First-principles data

| Crystal | Symmetry | System | Functional | Remark | Result |
|---|---|---|---|---|---|
| Sc₂PBi | No. 194 | under 1.5 GPa | DFT-HSE06 | without LO-TO splitting | highest Γ-point phonon frequency 299 cm^-1 |
| CuSiO₃ | No. 148 | - | HLE17 | - | density of states within about 0.2 eV of the Fermi energy 0.545 states/eV per atom; spin polarization near E_F -100 %; maximum atom-resolved spin moment 0.562 μB |
| BeKSb | No. 194 | - | PET-OMAD-S+D3(BJ) (machine-learned potential) | - | single-crystal elastic constant C44 21.51 GPa; ν (Hill average) 0.222; speed of sound (longitudinal, polycrystalline) 4.720 km s⁻¹; transverse acoustic velocity v_T in polycrystalline form 2.822 km s⁻¹; Debye temperature Θ_D from the average sound velocity 316.7 K |
| CdB₂O₄ | No. 66 | - | DFT-PBEsol | - | minimum optical phonon frequency ω_min at the Γ point (imaginary modes negative) 43.17 cm^-1; average electronic part of the relative permittivity 3.534; n_∞ (orientational average) 1.880 |
| Ga₂Cr₅Hf | No. 115 | - | DFT-PBEsol | - | mean atomic volume 12.9 Å^3/atom |
| Hg₂Cd₃SeTe₄ | No. 160 | - | DFT-PBEsol | - | mean atomic volume 33.1 Å^3/atom |
| MgHf3N4 | Pm-3m | - | DFT-HSE06 | - | minimum optical phonon frequency ω_min at the Γ point (imaginary modes negative) 143.8 cm^-1 |
| ZrCoBi | F-43m | - | PBEsol+DMFT | - | largest long-lived d-shell local moment in the paramagnetic state 0.014 μB; maximum equal-time d-shell moment 1.352 μB |